Calculated properties

formula & system & theory & remark & result \\
\hline
amorphous multicomponent oxide with In, Ga and Zn cations in a mole ratio of 1:3:2 & random O atom, defect-free & r2SCAN with half a core hole & such values missed their lab check; a learned potential made the glass & centroid of the O K-edge absorption (over 528 to 548 eV, with 1 eV broadening, calibrated to ZnO's measured peak, mean over the 4 sites where it's bonded to 1 Ga and 2 Zn) 538.99 eV; centroid of the O K-edge absorption (over 528 to 548 eV, with 1 eV broadening, calibrated to ZnO's measured peak, mean over the 3 sites where it's bonded to 1 Ga and 3 Zn) 539.36 eV; centroid of the O K-edge absorption (over 528 to 548 eV, with 1 eV broadening, calibrated to ZnO's measured peak, mean over the 4 sites where it's bonded to 2 In and 1 Ga) 538.67 eV; centroid of the O K-edge absorption (over 528 to 548 eV, with 1 eV broadening, calibrated to ZnO's measured peak, mean over the 7 sites where it's bonded to 1 In and 2 Ga) 539.07 eV; centroid of the O K-edge absorption (over 528 to 548 eV, with 1 eV broadening, calibrated to ZnO's measured peak, mean over the 5 sites where it's bonded to 1 In, 1 Ga and 1 Zn) 538.94 eV; centroid of the O K-edge absorption (over 528 to 548 eV, with 1 eV broadening, calibrated to ZnO's measured peak, mean over the 3 sites where it's bonded to 1 In and 3 Zn) 538.73 eV \\
amorphous multicomponent oxide with In, Ga and Zn cations in a mole ratio of 1:1:2 & hydroxyl's O at interstitial H (charge +1) & r2SCAN with a full core hole & such values missed their lab check; a learned potential made the glass; some sites include a lasting rearrangement of the glass & centroid of the O K-edge absorption (over 528 to 548 eV, with 1 eV broadening, calibrated to ZnO's measured peak, highest of 34 sites) 539.97 eV; scatter (1σ) of the centroid of the O K-edge absorption (over 34 sites) 0.24 eV; centroid of the O K-edge absorption (over 528 to 548 eV, with 1 eV broadening, calibrated to ZnO's measured peak, mean over the 4 sites where it's bonded to 1 Ga and 1 Zn) 539.32 eV; centroid of the O K-edge absorption (over 528 to 548 eV, with 1 eV broadening, calibrated to ZnO's measured peak, mean over the 7 sites where it's bonded to 2 In and 1 Zn) 539.15 eV; centroid of the O K-edge absorption (over 528 to 548 eV, with 1 eV broadening, calibrated to ZnO's measured peak, mean over the 3 sites where it's bonded to 1 In and 1 Ga) 539.47 eV; centroid of the O K-edge absorption (over 528 to 548 eV, with 1 eV broadening, calibrated to ZnO's measured peak, mean over the 3 sites where it's bonded to 1 In, 1 Ga and 1 Zn) 539.66 eV \\
amorphous multicomponent oxide with In, Ga and Zn cations in a mole ratio of 3:2:1 & random O atom, defect-free & r2SCAN with a full core hole & such values missed their lab check; a learned potential made the glass & centroid of the O K-edge absorption (over 528 to 548 eV, with 1 eV broadening, calibrated to ZnO's measured peak, mean over 64 sites) 538.50 eV; centroid of the O K-edge absorption (over 528 to 548 eV, with 1 eV broadening, calibrated to ZnO's measured peak, lowest of 64 sites) 537.93 eV; centroid of the O K-edge absorption (over 528 to 548 eV, with 1 eV broadening, calibrated to ZnO's measured peak, highest of 64 sites) 539.02 eV; scatter (1σ) of the centroid of the O K-edge absorption (over 64 sites) 0.24 eV; centroid of the O K-edge absorption (over 528 to 548 eV, with 1 eV broadening, calibrated to ZnO's measured peak, mean over the 16 sites where it's bonded to 2 In and 1 Ga) 538.35 eV; centroid of the O K-edge absorption (over 528 to 548 eV, with 1 eV broadening, calibrated to ZnO's measured peak, mean over the 6 sites where it's bonded to 2 In and 2 Ga) 538.50 eV \\